DFT results

hexagonal YSeH [P-6m2] was studied in DFT-PBEsol, where its average volume per atom equals 15.9 Å³ per atom.